First-principles data

| compound | system | functional | remark | result |
|---|---|---|---|---|
| a-InGaZnO4 at a low density of 4.75 g/cm³ | O atom (neighbours Ga at 1.83 Å (which has 4 O), Ga at 1.87 Å (4 O), Zn at 2.06 Å (4 O)), pristine, quenched model 5, 1 eV broadening, energies calibrated against the measured ZnO peak | r2SCAN with a full core hole | such values missed their lab check; a learned potential made the glass | E_onset (O K-edge, σ = 0.25 Mb) 532.27 eV; centroid energy of the O K-edge absorption spectrum between 528 and 548 eV 538.45 eV; oxygen K-edge absorption peak energy (1st of 3 peaks) 535.0 eV; energy of the 2nd of 3 maxima in the oxygen K-edge X-ray absorption spectrum 537.5 eV; energy of the 3rd of 3 peaks in the O K-edge XAS spectrum 540.0 eV |
| amorphous Ga-Zn oxide (Ga:Zn = 2:1) | O atom (neighbours Ga at 1.86 Å (which has 4 O), Ga at 1.89 Å (4 O), Ga at 1.95 Å (3 O); 3.18 Å from the defect) at an O vacancy (charge 0; the missing O was bonded to 2 Ga and 1 Zn; nearest metals Zn at 1.6 Å, Ga at 1.7 Å, Ga at 2.4 Å, Ga at 3.1 Å and Ga at 3.2 Å), 1 eV broadening, energy scale calibrated to ZnO's measured peak | LAK with a full core hole on r2SCAN geometries | such values missed their lab check; a learned potential made the glass | E_onset (O K-edge, σ = 0.25 Mb) 532.55 eV; centroid energy of the O K-edge absorption spectrum between 528 and 548 eV 538.55 eV; oxygen K-edge absorption peak energy (1st of 2 peaks) 535.4 eV; energy of the 2nd of 2 maxima in the oxygen K-edge X-ray absorption spectrum 544.8 eV |